[r²SCAN] Al2Si2SbP (Pc), 2 + 2 superlattice: formation energy from the elements = -0.22 eV/atom